ωB97M-V/SMD//B3LYP-D4 with 12 explicit outer waters predicts that [Cr(HO2)2(OH)(H2O)3](aq) (octahedral, quartet, ligand bound by 2 O, protonated at O ×2; ligand, in any protonation state: peroxide) has a sum of IAO charges on the outer-shell water molecules of 0.06 e. HSE06 gives Zn on In's site in InGaZnO4 (P2/m) (with its cations ordered, in its lowest form at each charge) (remark: the supercell may bias an open shell's anisotropy; not checked against measurements) a strain derivative of the defect formation energy, dE_f/dε, for biaxial tension in the (001) plane, q = +1, EF at the VBM of 86 meV/% and a rate of change of formation energy with axial tensile strain, stress applied along [100] only, charge +1, electron chemical potential at the valence band maximum of 42 meV/%. harmonic transition-state theory on rev-vdW-DF2 gives the reaction SiCl2I2* → SiCl2I* + I* on Ru/Si-terminated CsCl-type RuSi(110) (remark: this method missed its lab check on barriers; it probably has a faster way to split) a log10 of the forward rate constant in s⁻¹ at 200 °C of 11.9, a log10 of the forward rate constant in s⁻¹ at 300 °C of 12.1, a log10 of the forward rate constant in s⁻¹ at 400 °C of 12.3, a log10 of the reverse reaction rate per site in s⁻¹ at unit coverages and 300 °C of -3.7 and a log10 of the reaction probability per gas-surface collision at 300 °C of 0.0. r2SCAN+rVV10 gives ZrO2:(Ba,Nb) in the polar Pca2₁ phase, on 3.12% and 6.25% of cation sites respectively (0 GPa, Zr29Nb2BaO64 quasirandom supercell, single configuration) a density ρ of 6.051 g/cm^3 and an effective polar optical phonon frequency of 292 cm-1. HSE06 on r2SCAN+rVV10 geometries gives tetragonal P42/nmc Hf0.5Zr0.5O2 with Y substituting 6.25% of the cation sites and charge-compensating vacancies on 1.56% of the O sites (epitaxially strained to the (111) plane of the polar phase at -2% biaxial strain, in its own lowest-energy orientation, single Hf15Zr15Y2O63 SQS) (remark: not checked against measurements; the tetragonal cell is distorted, and is tetragonal only on average) a highest occupied level relative to that of the polar Pca2_1 film, aligned at the anions of -0.10 eV and a CBM relative to the polar Pca21 film's CBM, anion-aligned of 0.84 eV. r²SCAN predicts that Sn substituting for Zr in ZrO2 (Pca2_1) has a r_min(Sn–O), charge state q = 0 of 2.03 Å and a magnitude of the Sn displacement from its lattice site for defect charge 0 of 0.07 Å. RPBE//r2SCAN+rVV10 predicts that the reaction triazole → C2H3N3* (with its ring open; triazole = 1,2,4-triazole) on clean TiN (100) facet (A = 1.16 nm² per cell) (remark: r2SCAN+rVV10 missed its lab check on barriers; its electronic state is in doubt) has a ΔE‡ (from the adsorbed state) of 1.52 eV. r2SCAN ΔSCF on r2SCAN+rVV10 geometries predicts that a C atom (in C3H9Si; bonded to 3 H and Si; one of 3 alike) of reacted SiMe3Cl (split into C3H9Si (on O) and Cl (on Hf)) on HfO2(001) (monoclinic, hydroxylated, bridging OH at 7.6 nm⁻²) (adsorbed at a surface density of 0.95 × 10¹⁴ per cm²) (remark: not checked against measurements; other products may be lower) has a C 1s binding energy shift relative to C bonded to 3 H and one Si in gas-phase SiMe3Cl of -1.29 eV, an initial-state part of the C 1s shift (relative to C bonded to 3 H and Si in gaseous SiMe3Cl) of -0.09 eV and a final-state (screening) part of the C 1s shift (relative to C bonded to 3 H and Si in gaseous SiMe3Cl) of -1.20 eV. scalar-relativistic MP2 gives the Rb + Cs system (two neutral atoms in free space) (lowest-lying state found, central collision (b = 0), energy in the centre-of-mass frame) (remark: not checked against measurements) a distance of closest approach at 1 eV of 2.828 Å, a distance of closest approach at 3 eV of 2.458 Å, a distance of closest approach at 10 eV of 2.054 Å, a distance of closest approach at 30 eV of 1.688 Å, a distance of closest approach at 100 eV of 1.299 Å and a distance of closest approach at 300 eV of 0.976 Å. CCSD(T)//ωB97X-D3(BJ) gives the reaction B(OH)3(g) + e⁻ → B(OH)2(g) + OH⁺(g) + 2e⁻ (remark: not checked against measurements) a reaction threshold energy from thermochemistry at 0 K of 19.22 eV. r2SCAN + Boltzmann transport with a constant mean free path predicts that Sr3Rh8B6 (Fmmm) (r2SCAN-relaxed structure, a < b < c) (remark: this method missed its lab check) has a normal Hall coefficient at 295 K (low field along a, negative for n-type conduction) of 5.88 ×10⁻¹⁰ m³/C, a low-field ordinary Hall constant at 295 K for a field applied along the b direction (positive if hole-like) of 1.85 ×10⁻¹⁰ m³/C, a normal Hall coefficient at 295 K in a weak magnetic field parallel to c (negative for n-type conduction) of 4.31 ×10⁻¹⁰ m³/C and an ordinary Hall coefficient R0 in the weak-field limit at 295 K, averaged over directions (negative for electron-like carriers) of 4.01 ×10⁻¹⁰ m³/C. ωB97M-V//ωB97X-D3(BJ) predicts that the GeCl3⁺ + I + 2e⁻ channel in electron ionization of gaseous GeCl3I (remark: not checked against measurements) has a reaction threshold energy from thermochemistry at 0 K of 10.91 eV. optB88-vdW//rev-vdW-DF2 predicts that cyclo[CCH(O)CH2CH2CCHCH2CH]_ad → CCHCH2CHCCH2CH2CHO_ad on the (111) surface of Ir (remark: the same calculation in rev-vdW-DF2 missed its lab check) has an activation energy from the adsorbed reactant of 0.90 eV. PBEsol ΔSCF on r2SCAN+rVV10 geometries predicts that a Si atom (in Cl2HSi; bonded to H and 2 Cl, and to O of the surface) of the adsorbed product of the step O-H* + SiHCl3 → O-SiHCl2* + HCl on OH-terminated α-cristobalite SiO2(101) bearing 4.9 single Si–OH groups per square nanometer (adsorbed at a surface density of 0.61 × 10¹⁴ per cm²) (remark: its lab check passed, but had no case like this; the product may have lower forms) has a Si 2p3/2 core ionization energy (relative to the vacuum level of the surface with no adsorbate, calibrated using one experimental peak) of 109.12 eV and a Si 2p3/2 core-level shift with respect to the substrate line of 0.72 eV. transition-state theory on ωB97M-V//r2SCAN+rVV10 predicts that the reaction O-H* + MoO2Cl2 → O-MoO2Cl* + HCl at a full inhibitor layer of butyl(dimethylamino)dimethylsilane (bound by SiMe2(nBu)(NMe2) + H* → SiC6H15* + C2H7N; 2.7 per nm²), less one molecule per cell, on amorphous Al2O3 with 7.2 OH per 100 Å² of surface (A = 1.11 nm², P = 10 Pa) (remark: not checked against measurements; one patch of a glass that a learned potential made; the reference layer relaxed to a lower form; the slab has a lower form; with estimated vibrations) has a log10 of the net rate per site in s⁻¹ at 250 °C, for this reaction in the absence of competing ones of 0.5, a log10 of the net rate per site in s⁻¹ at 400 °C, for this reaction in the absence of competing ones of 0.1 and a log10 of the net rate per site in s⁻¹ at 550 °C, for this reaction in the absence of competing ones of -0.1. r2SCAN + spin-orbit coupling + Boltzmann transport with a constant mean free path gives SrZn11 (I41/amd) (r2SCAN structure) (remark: the same calculation in r2SCAN missed its lab check; the mean Hall coefficient's sign depends on the scattering that is assumed) a normal Hall coefficient at 295 K (low field along a, negative for n-type conduction) of 3.56 ×10⁻¹⁰ m³/C, a normal Hall coefficient at 295 K in a weak magnetic field parallel to c (negative for n-type conduction) of -0.076 ×10⁻¹⁰ m³/C and an ordinary Hall coefficient R0 in the weak-field limit at 295 K, averaged over directions (negative for electron-like carriers) of 2.35 ×10⁻¹⁰ m³/C. LDA gives polar orthorhombic (Pca21) ZrO2 with Ce on 12.5% of the cation sites, with the dopants filling adjacent cation planes in turn, normal to the polar phase's a axis (stress-free, Zr28Ce4O64 cell, uniform polarization reversal through the tetragonal structure) (remark: not checked against measurements) a ferroelectric switching barrier of 17.8 meV per formula unit, a total energy change on polarization reversal with the dopant configuration frozen of -0.1 meV per formula unit and a spontaneous polarization Ps (half the switched charge along c) of 51.7 μC/cm². HSE06 gives an H interstitial near the interface of fully strained Al0.25Ga0.75N on GaN(0001) (2.7 Å into the GaN from interface 1, the Ga face, (0001), of GaN against Al0.25Ga0.75N, bonded to 1 Ga + 1 N at charge +1, bonded to 3 Ga at charge -1) (remark: one site in one model; a metastable level; this method missed its lab check) a defect level above the GaN VBM for a change of charge from 0 to -1 with atoms frozen in the initial-state geometry of 3.08 eV, a reorganisation energy released in charge state -1 after vertical charge transition from 0 of 1.06 eV, a defect level above the GaN VBM for a change of charge from -1 to 0 with atoms frozen in the initial-state geometry of 1.13 eV, a reorganisation energy released in charge state 0 after vertical charge transition from -1 of 0.89 eV and an offset ΔQ of the potential energy minima in the configuration coordinate diagram, 0/-1 of 2.2 amu^½ Å. r²SCAN gives an K atom inserted into amorphous AlN (net charge +1, mean of the cells) (remark: a learned potential made the glass) a Bader charge of K at the start of migration of 0.73 e, a M_tot at the migration IS of 0 μ_B, a nearest-neighbor distance of K in the initial state of migration of 2.52 Å and a strain energy of the glass in the initial state of migration of 1.45 eV. RPBE//rev-vdW-DF2 predicts that SiHF3(ads) → SiHF2(ads) + F(ads) on CoSi(100) with mixed Co/Si termination (remark: not checked against measurements) has a ΔEr (each adsorbed species calculated separately) of 0.40 eV. ωB97M-V//r2SCAN+rVV10 gives the etch reaction ZrF4(s) + 3 iPrOH(g) → ZrF(OiPr)3(g) + 3 HF(g) of crystalline ZrF4 (C2/c) (remark: only r2SCAN+rVV10 has a lab check's verdict) an overall reaction energy per atom removed of 3.79 eV. optB88-vdW//r2SCAN+rVV10 predicts that the reaction [C5H7O2]* + RuCp2 → C5H5* + [C5H7O2]Ru(C5H5) (RuCp2 = bis(cyclopentadienyl)ruthenium) at a full inhibitor layer of acetylacetone (enol) (bound by Hacac + NH2* → C5H7O2* + NH3; 3.4 per nm²) on non-crystalline Si3N4 with 4.3 surface NH2 and 4.3 surface NH per square nanometer (A = 1.16 nm² per cell) (remark: not checked against measurements; from a constrained structure, not a true saddle; its edge-sharing tetrahedra may be unusually reactive; one patch of a glass that a learned potential made; the slab has a lower form) has an ETS − E(separated reactants) of 6.09 eV and a ΔE‡ (from the adsorbed state) of 6.87 eV. HSE06 gives Al substituting for Zr in ordered Hf0.5Zr0.5O2 (Pc) (polar orthorhombic phase, Hf and Zr in alternate (001) planes, charge +1, spin 1, about C1 symmetry, nucleus: O with 2 Zr at 2.00 to 2.25 Å and 1 Hf at 2.13 Å, 2.69 Å from the atom with the most spin) (remark: a lower, rearranged state exists) an oxygen-17 hyperfine interaction tensor eigenvalue closest to zero of -0.35 MHz, an oxygen-17 hyperfine interaction tensor eigenvalue with the middle absolute value of -0.49 MHz, a ¹⁷O principal hyperfine coupling constant (largest in magnitude) of -12.8 MHz and a core-polarization contribution to the ¹⁷O isotropic hyperfine coupling constant of 3.41 MHz. r2SCAN+rVV10//rev-vdW-DF2 predicts that splitting of chemisorbed SiBr3I into adsorbed SiBr3 and an iodine adatom on Si-terminated WSi2(112) with the tetragonal structure (remark: the same calculation in rev-vdW-DF2 missed its lab check; an adsorbate has partly split) has an activation energy from the adsorbed reactant of 0.30 eV.